DFT results

| compound | system | method | remark | Ni-O bond length in the transition state (breaking bond) [Å] | length of the forming O-H bond in the transition state [Å] | magnitude of the imaginary frequency at the transition state in the rigid-slab approximation [cm⁻¹] | net Bader charge on the adsorbate in the activated complex [e] | zero-point vibrational energy correction to the forward reaction barrier [eV] |
|---|---|---|---|---|---|---|---|---|
| reaction Ni(dmap)2* + H* → Ni(dmap)* + Hdmap* on Ni/Si-terminated NiSi(111) | Hdmap: 1-dimethylamino-2-propanol, dmap: 1-dimethylamino-2-propoxide | rev-vdW-DF2 | the saddle is only one stage's, and another may be higher; DFT didn't follow the whole path | 1.89 | 1.53 | 533 | -0.53 | -0.09 |